compound	space group	functional	result
Cu₂Ag₃Au₈	P2/m	r2SCAN meta-GGA	Vzz at the Cu nucleus -0.58 ×10²¹ V/m²; ηQ(Cu) 0.99; unsigned quadrupole coupling constant (QCC) of Cu 3.09 MHz; highest nuclear quadrupole resonance frequency of copper 1.78 MHz
Ca₃TeO₆ (calcium orthotellurate)	R3̄	r2SCAN meta-GGA	Vzz at the Te nucleus -1.31 ×10²¹ V/m²; ηQ(Te) 0.00; Vzz at the O nucleus 9.98 ×10²¹ V/m²; ηQ(O) 0.18; unsigned quadrupole coupling constant (QCC) of O 6.18 MHz; highest nuclear quadrupole resonance frequency of oxygen 1.84 MHz
SrRhSb	P21/c	r2SCAN+rVV10	Vzz at the Sr nucleus -3.68 ×10²¹ V/m²; ηQ(Sr) 0.73; unsigned quadrupole coupling constant (QCC) of Sr 27.2 MHz; highest nuclear quadrupole resonance frequency of strontium 4.33 MHz; Vzz at the Rh nucleus -6.42 ×10²¹ V/m²; ηQ(Rh) 0.88
Y16Mg3Ni4Al	R3m	r2SCAN meta-GGA	Vzz at the Mg nucleus 0.19 ×10²¹ V/m²; ηQ(Mg) 0.56; unsigned quadrupole coupling constant (QCC) of Mg 0.916 MHz; highest nuclear quadrupole resonance frequency of magnesium 0.260 MHz; Vzz at the Al nucleus 0.08 ×10²¹ V/m²; ηQ(Al) 0.00
La₂PdAu₂	C2/m	r2SCAN meta-GGA	Vzz at the Pd nucleus -13.0 ×10²¹ V/m²; ηQ(Pd) 0.70; unsigned quadrupole coupling constant (QCC) of Pd 207 MHz; highest nuclear quadrupole resonance frequency of palladium 57.4 MHz
La₂Pd₃CuP₄	P4̄m2	r2SCAN meta-GGA	Vzz at the La nucleus 1.50 ×10²¹ V/m²; ηQ(La) 0.17; unsigned quadrupole coupling constant (QCC) of La 7.47 MHz; highest nuclear quadrupole resonance frequency of lanthanum 1.60 MHz; Vzz at the Cu nucleus 0.77 ×10²¹ V/m²; ηQ(Cu) 0.00
Cs₂Ce₂O₅	C2/m	r2SCAN meta-GGA	Vzz at the Cs nucleus -9.31 ×10²¹ V/m²; ηQ(Cs) 0.93; unsigned quadrupole coupling constant (QCC) of Cs 0.772 MHz; highest nuclear quadrupole resonance frequency of cesium 0.150 MHz; Vzz at the Ce nucleus 15.8 ×10²¹ V/m²; ηQ(Ce) 0.18
Ca₅Rh₂	C2/m	r2SCAN meta-GGA	Vzz at the Rh nucleus -7.31 ×10²¹ V/m²; ηQ(Rh) 0.45